a layer of atomic N on the Mo(111) surface, 5.8 N atoms/nm²
functional: rev-vdW-DF2
remark: this method missed its lab check on pure metals
mean adsorption energy per N atom (N taken from gaseous NH3 minus 3/2 H2, negative if exothermic): -0.80 eV

HZO (HfZrO₄) in Pc, substitutional magnesium impurity at the hafnium site adjacent to a substitutional tungsten impurity at the hafnium site, polar orthorhombic phase, Hf and Zr in alternate (001) planes, charge -1, spin 1/2, about C1 symmetry, nucleus: Zr with 7 O at 2.02 to 2.26 Å, 3.44 Å from the atom with the most spin
functional: r2SCAN on HSE06 geometries
remark: hardly checked against measurements for such a metal; the isotropic part is numerically unsure by about 3 MHz; the isotropic part lacks core polarization; in a test radical the isotropic part was over 25% off the all-electron value
isotropic ⁹¹Zr hyperfine coupling a: -13.4 MHz

ZrO₂:Sc (Pca2₁, 12.5% cation-site substitution, 3.12% of O sites vacant for charge balance), (001)-oriented film, ε = 0% (biaxial), one Zr₂₈Sc₄O₆₂ special quasirandom structure, monodomain, x1 along the long cell axis, x3 along P referenced to fluorite
functional: PBEsol
remark: not checked against measurements
piezoelectric constant e31: 1.07 C/m²
piezoelectric constant e32: -1.44 C/m²
piezoelectric constant e15: 0.07 C/m²
piezoelectric constant e24: 0.88 C/m²

reaction Ni(tmeda)Cl2* + Al* → Ni(tmeda)Cl* + AlCl* on Al-terminated NiAl(100), tmeda: tetramethylethylenediamine
functional: rev-vdW-DF2
remark: this method missed its lab check; the barrier may be too low, as DFT didn't follow the whole path; the barrier may be far too high, as the path may not begin at the reactant's lowest pose
activation barrier from the separately adsorbed reactants: 1.16 eV

bare (100) face of TiN, Ti atom (in Cl3Ti; bonded to 3 Cl, and to N and Ti of the surface) of the adsorbed product of the step TiCl4 → TiCl3* + Cl*, coverage 0.86 × 10¹⁴ cm⁻²
functional: PBEsol ΔSCF on r2SCAN+rVV10 geometries
remark: its lab check passed, but had no case like this; not fully relaxed in its magnetic state; its calibration, in a metal, may not carry over; the product may have lower forms; less sure for a transition metal in a compound
core-level Ti 2p3/2 binding energy (from the Fermi level, calibrated to one measured line): 454.24 eV

SiO₂ (amorphous, dried, strained and exposed Si, free OH: 1.4/nm²), C atom (bonded to H, 2 C and Zr; one of 5 alike) of intact adsorbed ZrCp(NMe2)3, coverage 0.69 × 10¹⁴ cm⁻²
functional: r2SCAN+rVV10
remark: one small patch, and a learned potential made the glass; the surface is metastable, as it has a lower form; partly dissociated, with a bond stretched by over 18%; at best metastable, as a reacted form is lower
bond length C-H: 1.08 Å
shortest bond length C-C: 1.41 Å
longest bond length C-C: 1.42 Å
bond length C-Zr: 2.55 Å
height above the adsorbate-free surface's top heavy atom: 3.2 Å

otherwise clean GaN(10-10) surface, reaction N2H4(g) + Cl* → N2H3* + HCl(g) (exchange with a surface group; the molecule's H atom bonds to the surface group's Cl atom, and the rest of the molecule stays on the surface) at a surface Ga atom, H on an adjacent N, 1.32 nm² surface cell
functional: rev-vdW-DF2//r2SCAN+rVV10
remark: not checked against measurements; a lower path may exist; the products lie above the transition state; the saddle covers only part of the step; the saddle may be that of another motion
activation barrier (from the adsorbed state): 1.67 eV
transition-state energy (relative to the separated reactants): -0.51 eV
overall barrier (largest rise from any state to a later one, desorption included): 2.56 eV

In-Zn-O in the amorphous phase (In:Zn at. ratio 1:1), O atom (bonded to 2 In and 2 Zn; 2.85 Å from the defect) at an O vacancy holding one H (charge +1; as H on metal; the missing O was bonded to 1 In and 3 Zn; nearest metals Zn at 2.0 Å, In at 2.2 Å, Zn at 2.3 Å, In at 3.0 Å and Zn at 3.1 Å)
functional: LAK on r2SCAN geometries
remark: such values missed their lab check; a learned potential made the glass; includes a lasting rearrangement of the glass
quadrupole coupling C_Q of ¹⁷O: -1.29 MHz

bare In0.5Ga0.5As(110), surface In atom (bonded to 3 As, and to N of the adsorbate; 0.4 Å below the adsorbate-free surface's top heavy atom) beside intact adsorbed SiMe3(NMe2), coverage 0.69 per nm²
functional: HSE06 ΔSCF on r2SCAN+rVV10 geometries
remark: its lab check passed, but had no case like this; the alloy is an ordered stand-in; its calibration, in a metal, may not carry over
core-level In 3d5/2 binding energy (from the vacuum level of the adsorbate-free surface, calibrated to one measured line): 449.13 eV

2H-aluminum nitride, substitutional beryllium impurity at the aluminum site adjacent to a nitrogen monovacancy, charge +1, spin 1/2, about Cs symmetry, nucleus: N with 4 Al at 1.83 to 1.93 Å, 3.13 Å from the atom with the most spin, mean of 2 alike
functional: r2SCAN on HSE06 geometries
remark: in a test radical the isotropic part was over 25% off the all-electron value
isotropic ¹⁴N hyperfine coupling a: 5.93 MHz
axial ¹⁴N hyperfine coupling b (A∥ = a + 2b): 1.54 MHz

amorphous Ga-Zn oxide (Ga:Zn = 2:1), O atom (bonded to 3 Ga; 3.03 Å from the defect) at interstitial H (charge -1; as a hydroxyl; nearest metals Ga at 2.4 Å, Zn at 2.5 Å, Zn at 2.6 Å, Zn at 2.6 Å and Ga at 2.7 Å)
functional: r2SCAN
remark: such values missed their lab check; a learned potential made the glass; metals trap two of the electrons; includes a lasting rearrangement of the glass
quadrupole coupling C_Q of ¹⁷O: 5.72 MHz
field-gradient asymmetry η: 0.25

cubic cadmium telluride, substitutional sodium impurity at the cadmium site, ground-state structure at each charge state q
functional: HSE06
remark: not checked against measurements
relaxation volume (charge -1, Fermi level at the valence band top): 7.8 Å³
relaxation volume (charge -1, Fermi level at the conduction band bottom): -6.0 Å³
slope of the formation energy with tensile biaxial strain in the (001) plane (charge -1, Fermi level at the valence band top): -13 meV/%
slope of the formation energy with tensile strain under uniaxial stress along [110] (charge -1, Fermi level at the valence band top): -7 meV/%

SiO2 on 4H-SiC(11-20), O atom (bonded to 1 H at 0.98 Å and 1 Si at 1.64 Å with an angle of 112°; bonded to the added H; 1.5 Å into the amorphous SiO2 from the interface) at an O vacancy with added H (charge -1; 0.8 Å into the amorphous SiO2 from the interface) in a stack
functional: r2SCAN ΔSCF on HSE06 geometries
remark: atoms' shifts narrowly missed their lab check; one small model of the interface; its carriers may lie in a trap of the stack's own; the passivant doesn't stay bonded at the defect
core-level O 1s binding-energy shift (relative to the mean line inside the amorphous SiO2 without the defect): -2.20 eV

hexagonal La2O3 in P-3m1, Sb on La's site, net spin 1 μB at charge -1 and 0 μB at charge -2, in a metastable form at charge -2
functional: HSE06
remark: one charge is never the lowest (negative U); the host also self-traps holes; such values missed their lab check
emission width at 0 K (hole capture at charge -2): 0.44 eV

restructured C54 TiSi₂(001) with 0.6 Br nm⁻² adsorbed on the initially bare surface, reaction Br(g) → Br(surface), periodic surface cell, 1.57 nm² in area
functional: RPBE//r2SCAN+rVV10
remark: not checked against measurements; a rebuilt layer, which a real surface needn't reach
mean reaction energy (from zero up to this coverage): -2.76 eV

In-Zn-O in the amorphous phase (In:Zn at. ratio 2:1), O atom (of a hydroxyl; neighbours In at 2.25 Å (which has 5 O), In at 2.29 Å (6 O), In at 2.32 Å (6 O); H at 0.971 Å; 0.97 Å from the defect) at interstitial H (charge +1; as a hydroxyl; nearest metals Zn at 2.4 Å, In at 2.6 Å, Zn at 2.8 Å, In at 2.9 Å and In at 2.9 Å), 1 eV smearing, energy calibration from the experimental ZnO peak position
functional: LAK with a full core hole on r2SCAN geometries
remark: not checked against measurements; a learned potential made the glass
peak cross-section of the O K-edge absorption (1st of 3 peaks): 1.27 Mb
peak cross-section of the O K-edge absorption (2nd of 3 peaks): 1.02 Mb
peak cross-section of the O K-edge absorption (3rd of 3 peaks): 0.49 Mb

Ga-Zn-O in the amorphous phase (Ga:Zn at. ratio 1:5), O atom (bonded to 4 Zn at 1.88 to 2.08 Å) (the higher in coupling of 2 such), defect-free quenched configuration #4
functional: HSE06 on r2SCAN geometries
remark: such values missed their lab check; a learned potential made the glass
quadrupole coupling C_Q of ¹⁷O: 4.08 MHz

InGaZnO₄ (amorphous, low density, 4.75 g/cm³), In atom (neighbours O at 2.06, 2.07, 2.13, 2.25, 2.28 and 2.31 Å; nearest metal Ga at 3.01 Å; 6.8 Å from the defect) at an O vacancy holding one H (charge 0; as H on metal; the missing O was bonded to 3 In; nearest metals In at 2.2 Å, In at 2.3 Å, In at 2.4 Å, Zn at 3.2 Å and In at 3.7 Å)
functional: r2SCAN
remark: a learned potential made the glass; it may ionize in a larger cell; this form is never the stable one in HSE06
net s spin on the atom (in its PAW sphere): 0.004 electrons
net p spin on the atom (in its PAW sphere): 0.001 electrons
net d spin on the atom (in its PAW sphere): 0.000 electrons

amorphous indium gallium zinc oxide with an atomic ratio of In:Ga:Zn = 5:1:6, Zn atom (neighbours O at 1.94, 1.99, 2.01 and 2.05 Å; nearest metal Zn at 2.72 Å), defect-free quenched configuration #6
functional: LAK ΔSCF on r2SCAN geometries
remark: not checked against measurements; a learned potential made the glass
core-level Zn 2p binding-energy shift (relative to its element's mean in the defect-free film): 0.12 eV

single Mn atom adsorbed on monolayer 1T-SnS₂
functional: transition-state theory on HSE06//r2SCAN+rVV10
remark: the same calculation in r2SCAN+rVV10 missed its lab check on barriers; the program warned about an electronic state; may depend on the cell and k-mesh; the prefactor is assumed, and may be tenfold off
rate per path of hopping in the easiest direction (25 °C): 6e-08 s⁻¹
rate per path of hopping in the easiest direction (100 °C): 0.00079 s⁻¹
rate per path of hopping in the easiest direction (250 °C): 43 s⁻¹
rate per path of hopping in the easiest direction (400 °C): 19000 s⁻¹

an N vacancy with added 2 H near the interface of Si3N4 on the polar faces of GaN, 1.5 Å into the amorphous Si3N4 from interface 1, the Ga face, (0001), of GaN against Si3N4
functional: HSE06
remark: one site in one model; its rebonding leaves an atom further out short of a bond
net spin moment (charge state 0): 1 μB
largest Hirshfeld spin of one atom, on Si (charge state 0): 0.50 μB

NbSi2 in P6222, K on Nb's site
functional: optB86b-vdW on r2SCAN geometries
remark: not checked against measurements
solution energy (against bulk K and bulk Nb): 6.57 eV

In-Zn-O in the amorphous phase (In:Zn at. ratio 1:2), O atom (bonded to 1 In and 3 Zn; 3.16 Å from the defect) at an O vacancy (charge +2; the missing O was bonded to 1 In and 3 Zn; nearest metals Zn at 2.5 Å, In at 2.8 Å, Zn at 2.9 Å, Zn at 3.0 Å and Zn at 3.1 Å)
functional: r2SCAN
remark: such values missed their lab check; a learned potential made the glass
quadrupole coupling C_Q of ¹⁷O: 2.00 MHz
field-gradient asymmetry η: 0.72

amorphous In-Ga oxide (In:Ga = 3:1), O atom (bonded to 1 In and 2 Ga; 3.89 Å from the defect) at an O vacancy with one H 3.7 Å away (charge -1; as H on metal; the missing O was bonded to 2 In and 1 Ga; the metals nearest to the vacant site are In at 2.0 Å, In at 2.0 Å, In at 3.4 Å, In at 3.4 Å and In at 3.5 Å)
functional: LAK on r2SCAN geometries
remark: such values missed their lab check; a learned potential made the glass; metals trap two of the electrons, and in HSE06 such forms are almost never as stable as charge +1
quadrupole coupling C_Q of ¹⁷O: 4.67 MHz

surface Ni(PF₃)₄ splitting into Ni(PF₃)₃ and PF₃, all adsorbed, on Ni/Si-terminated NiSi(111) precovered with 5.2 Cl per nm², slab area 1.54 × 10⁻¹⁴ cm² per cell
functional: harmonic transition-state theory on optB88-vdW//rev-vdW-DF2
remark: the same calculation in rev-vdW-DF2 missed its lab check on clean surfaces' barriers; the barrier may be too high, as the path starts above the reactants' lowest state; the layer rearranges into a higher form than its reference, and a lower one may exist; the search may have missed a lower arrangement of the layer; may be too fast, as any rise to the separated fragments isn't counted
log10 of the forward rate constant in s⁻¹ (200 °C): -1.7
log10 of the forward rate constant in s⁻¹ (300 °C): 1.2
log10 of the forward rate constant in s⁻¹ (400 °C): 3.1
log10 of the reaction probability per collision from the gas (300 °C, if the layer doesn't block it): -9.8

clean monoclinic HfO₂(-111) slab, F atom (bonded to Si; F-Si 1.58 Å) of intact adsorbed SiF4, coverage 0.76 × 10¹⁴ cm⁻²
functional: PBEsol ΔSCF on r2SCAN+rVV10 geometries
remark: not checked against measurements; at best metastable, as a reacted form is lower
core-level F 1s binding-energy shift (relative to F bonded to Si in gaseous SiF4): -2.98 eV

dissociation of adsorbed SiH₃CH₃ into SiH₂CH₃* and H* on the Co/Si-terminated (100) surface of CoSi at a Cp precoverage of 1.9 nm⁻², slab area 1.56 × 10⁻¹⁴ cm² per cell
functional: rev-vdW-DF2
remark: this method missed its lab check on clean surfaces' barriers; it may split as it lands
activation barrier from the adsorbed reactant: 0.15 eV

V_O near the interface of HfO₂/SiO₂ on Si₀.₇₅Ge₀.₂₅(001) pseudomorphically strained to Si, 0.7 Å into the amorphous SiO2 from interface 1, the upper (001) face of Si0.75Ge0.25 against SiO2, total charge 0, reaction: Si-Si + HF → Si-F + H-Si
functional: r2SCAN
remark: one path at one site in one model; the products have a lower arrangement; not checked against measurements
reverse barrier: 2.75 eV
reaction energy (final less initial state): -1.64 eV

ZnF2(110), reaction Zn(tfac)2* → Zn vacancy + Zn(tfac)2(g) (tfac = trifluoroacetylacetonate) at a top Zn atom (originally bonded to 5 F), 1.65 nm² cell
functional: HSE06-D3(BJ)//r2SCAN+rVV10
remark: not checked against measurements; a state may be metastable
desorption energy of the etch product: 2.25 eV

perovskite (CaTiO₃)_8 cell with 1 O missing and Er occupying 2 of the Ti positions, lowest-energy config. found, stress = 0, SG P1, pseudocubic a ≤ b ≤ c
functional: PBEsol
remark: not checked against measurements; the cell is polar, so this may be a frozen ferroelectric's response; includes local shifts around the defects
ionic polarization from formal charges: 20.2 μC/cm²

freestanding 1T-HfSe₂ monolayer with one N adatom
functional: HSE06
remark: the same atoms are lower as another defect; such sites, shapes and spins missed their lab check
height of the N atom above the sheet's outer atomic plane (charge 0): 0.65 Å
Bader charge of the N atom (charge 0): -0.96 e

F-Si(100) surface (2×1, 1 F on each dimer atom), etch step F(g) → F (on the site's own Si), with the surface's Si-Si parted (the first reaction of F• near the Si-Si dimer bond of (*Si)2(*SiF)SiF; biaxially strained by -2%), simulation box with 1.14 nm² in-plane area
functional: HSE06-D3(BJ)//r2SCAN+rVV10 with a ωB97M-V cluster correction
remark: not checked against measurements
reaction energy (from the separated reactants to the product): -3.54 eV